Simulation summary

Task: estimate the RPBE result for the coherent interface of Al(111) with Ti-terminated TiN(111) (1:1 lattice match, 0° rotation, strains of -5.6% and -5.6% in TiN) (remark: not checked against measurements; an idealized interface; the partner is strained, as a thick film wouldn't be).
Answer: cleavage work within the aluminum, leaving the interfacial aluminum layer attached 1.64 J m⁻²